compound; space group; system; functional; remark; result
clean Al(111); -; ordered monolayer of the phosphonic acid C11H26NO3P (R-PO(OH)2 → RPO3H* + ½ H2, R = 11-aminoundecyl), 4.84 molecules per nm², 1 per cell; BEEF-vdW on rev-vdW-DF2 geometries; "not checked against measurements; a thicker slab binds a little more weakly"; reaction energy per molecule relative to the uncoated surface and gas-phase molecules (negative = favorable) -2.75 eV
α-quartz GeO2; P3_121; platinum interstitial defect (Pt_i), with the pure elements as reservoirs; hybrid DFT (HSE06); "a lower state may be missing; a hybrid suits this metal reservoir poorly; not checked against measurements"; "defect formation energy with E_F halfway between the VBM and CBM 3.15 eV; ground-state defect charge for E_F − E_V = E_g/2 2 e; formation energy (charge +3, Fermi level at VBM) -3.23 eV; formation energy (charge +2, Fermi level at VBM) -2.43 eV; formation energy (charge +1, Fermi level at VBM) 0.44 eV; formation energy (charge 0, Fermi level at VBM) 3.72 eV"
bare rutile SnO2(110); -; ordered monolayer of the thiol C7H8S (R-SH → RS* + H*, R = benzyl, H* on a surface anion); optB88-vdW on rev-vdW-DF2 geometries; "this kind of calculation missed its lab check; sensitive to the slab's thickness"; surface coverage that minimizes the energy per molecule (out of 2.33, 3.11 and 4.66) 2.33 molecules/nm²
hydroxylated α-Al2O3(0001) surface bearing 15.3 bridging OH per nm²; -; "reaction O-H* + O-Ta(NMe2)4* → (O)2Ta(NMe2)3* + HNMe2 (later ligand exchange; following O-H* + Ta(NMe2)5 → O-Ta(NMe2)4* + HNMe2; the grafted Ta is bonded to one O of the surface), 1.37 nm² cell"; HSE06-D3(BJ)//r²SCAN+rVV10; "r2SCAN+rVV10 missed its lab check on barriers; a lower path may exist"; "energy barrier 0.65 eV; reverse activation energy relative to the adsorbed products 1.50 eV"
Si(100)-(2×1), with one F on each dimer atom; -; one impact of a neutral 5 eV H atom, incident along the normal, aimed at a point 0.1 Å from the highest Si atom, on a line that passes 0.59 Å from F 1.5 Å above the top and 0.10 Å from Si at the top, slab at 0 K, at the moment of the greatest force on the projectile; DFT (r2SCAN); "not checked against measurements; one trajectory, not a mean"; PE vs. resting slab + distant projectile 3.27 eV
amorphous In-Zn-O with In:Zn = 5:1; -; O atom (bonded to 3 In at 2.13 to 2.17 Å), defect-free, quenched sample 6; LAK on r²SCAN geometries; "such values missed their lab check; a learned potential made the glass"; C_Q(¹⁷O) 2.88 MHz
non-centrosymmetric orthorhombic Pca21 Hf0.5Zr0.5O2 with Se on 1.56% of the anion positions; -; stress-free, one quasi-random Hf16Zr16O63Se cell, single domain, axis 1 the long one and 3 along the polarization as counted from fluorite; DFT-LDA; not checked against measurements; "piezo coefficient d33 -2.8 pm/V; piezo coefficient d31 -1.2 pm/V; piezo coefficient d32 -1.9 pm/V; piezo coefficient d15 -0.9 pm/V; piezo coefficient d24 8.1 pm/V; effective piezoelectric coefficient d33,f of a clamped film along c -3.96 pm/V"
first intermediate in the aqueous cleavage of the Si-O bond of Si(CH2CH2CF3)(OH)2-OSiH3 (a cluster model of a low-k film or a silane's monolayer) by water (helped by H3PO4); -; "3 further explicit waters, etchant at 1 mol/L, associative path; at this point: adduct"; ωB97M-V/SMD//B3LYP-D4; -; "Wiberg bond order between the central Si and the leaving O 0.55; IAO charge on the central Si atom 1.77 e; net atomic charge of the leaving O from IAO population analysis -0.99 e"
an O vacancy with added F near the interface of SiO2 on GaN(1-100); -; 0.7 Å into the amorphous SiO2 from interface 1; hybrid DFT (HSE06); "one site in one model; one charge is only metastable; this method missed its lab check"; "energy of the +1/0 transition level relative to the valence-band edge of GaN 3.55 eV; energy of the +1/-1 transition level relative to the valence-band edge of GaN 3.43 eV; energy of the 0/-1 transition level relative to the valence-band edge of GaN 3.32 eV"
reaction Ti(N(CH3)2)4* + H* → Ti(N(CH3)2)3* + HN(CH3)2* on Si-terminated C54-TiSi2(111) precovered with 13.2 H per nm²; -; 1.82 nm² cell; RPBE//rev-vdW-DF2; "the surface itself rearranges; the layer rearranges into a lower form than its reference; the layer has a lower arrangement that the search missed; the search may have missed a lower arrangement of the layer; may include a further rebuilding of the surface"; barrier height from the separately adsorbed reactants 2.02 eV
HfZrO4; Pc; Al on Zr's site next to Y on Zr's site, an ordered alloy, in its lowest form at each charge; DFT (r2SCAN); "the pair may not be bound; not checked against measurements"; "trace of the relaxation volume tensor for q = -2, E_F at the VBM 4.2 Å³; V_rel (q = -2, E_F = CBM) 0.0 Å³; linear strain dependence of the formation energy under in-plane biaxial tension on (001), defect charge -2, Fermi level pinned at the valence band edge -66 meV/%; formation energy change per unit tensile strain under [100] uniaxial stress, q = -2, E_F at the valence band maximum -5 meV/%"
t-phase ZrO2 (space group P42/nmc) with 3.12 cation% Ge and 3.12 cation% Sn; -; stress-free, one quasi-random Zr30GeSnO64 cell; DFT-LDA; the same calculation in r2SCAN+rVV10 missed its lab check; "mean static k value at fixed strain 36.8; lowest principal static κ at fixed strain 22.2; intermediate principal component of the static permittivity tensor (clamped) 43.0; maximum principal value of the clamped static dielectric tensor (constant strain) 45.2"
clean Rh(111); -; ordered monolayer of the thiol C10H5F17S (R-SH → RS* + ½ H2, R = 1H,1H,2H,2H-perfluorodecyl), 2.3 molecules per nm², 1 per cell; r²SCAN+rVV10 on rev-vdW-DF2 geometries; "this kind of calculation missed its lab check; such changes were mostly too negative"; overlayer-induced change in work function ΔW -0.19 eV
monoclinic ZrO2(-111) hydroxylated to 4.5 bridged OH groups/nm²; -; Zr atom (bonded to 3 N and 2 C, and to 2 O of the surface) of intact adsorbed ZrCp(NMe2)3, coverage 0.75 per nm²; HSE06 ΔSCF on r²SCAN+rVV10 geometries; "its lab check passed, but had no case like this; partly dissociated, with a bond stretched by over 18%; its calibration, in a metal, may not carry over; a bond of the surface opens; less sure for a transition metal in a compound"; BE(Zr 3d5/2) relative to E_vac of the surface prior to adsorption (single-line experimental calibration) 185.72 eV
amorphous In-Ga-O with In:Ga = 1:5; -; "O atom (bonded to 1 In and 2 Ga; 1.76 Å from the defect) at interstitial H (charge +1; as a hydroxyl; nearest metals Ga at 2.5 Å, In at 2.6 Å, Ga at 2.6 Å, Ga at 2.7 Å and In at 2.8 Å)"; HSE06 on r²SCAN geometries; "such values missed their lab check; a learned potential made the glass"; C_Q(¹⁷O) 5.00 MHz
the aqueous oxidation of the Si-H bond of SiH(CH3)2-H (a cluster model of hydrogen-rich SiC or SiCO) by H2O2; -; 3 further explicit waters, etchant at 1 mol/L, one-step oxidation; LC-ωPBE-D3(BJ)/SMD//B3LYP-D4; "this method missed its lab check; the change with temperature is unreliable"; per-bond log10 TST rate (rate in s⁻¹) for 1 M etchant at T = 80 °C -13.1